First-principles data

DFT-r2SCAN run on amorphous Ta28.57O71.43, sodium in an interstitial position, avg. over sites (remark: the same calculation in HSE06 failed its lab check; a learned potential made the glass) finished: E(1+/0) - E_VBM = 3.64 eV
DFT-HSE06 run on amorphous Si33.33O66.67, substitutional phosphorus on the silicon site, avg. over sites (remark: this method failed its lab check; a learned potential made the glass; HSE06 spreads holes too much in silica) finished: E(1+/0) - E_VBM = 5.82 eV, E_CBM - E(1+/0) = 1.67 eV, E(0/1−) - E_VBM = 5.07 eV, E_CBM - E(0/1−) = 2.43 eV, E(1+/1−) - E_VBM = 5.44 eV, E_CBM - E(1+/1−) = 2.05 eV